| formula | space group | system | theory | remark | result |
|---|---|---|---|---|---|
| alpha-quartz silica | P3<sub>2</sub>21 | Hf-P pair (Hf<sub>Si</sub>–P<sub>Si</sub>), charge +1, atom: Hf with 4 O at 1.90 to 2.00 Å, part of the defect | r2SCAN ΔSCF | such values missed their lab check, which had only other elements; the frozen core may make Hf's shifts 10 to 20% too large | core-level Hf 4f binding-energy shift (relative to Hf on Si's site at charge 0) 1.24 eV; initial-state part of the Hf 4f shift (relative to Hf on Si's site at charge 0) 1.25 eV; final-state (screening) part of the Hf 4f shift (relative to Hf on Si's site at charge 0) -0.01 eV |
| m-hafnia | - | Al-H pair (Al<sub>Hf</sub>–H<sub>i</sub>), charge -2, atom: Hf with 7 O at 2.07 to 2.32 Å and 1 H at 2.12 Å, 2.1 Å from the defect | HSE06 ΔSCF on r2SCAN geometries | such values missed their lab check, which had only other elements; the frozen core may make Hf's shifts 10 to 20% too large | core-level Hf 4f binding-energy shift (relative to the perfect crystal) -0.71 eV |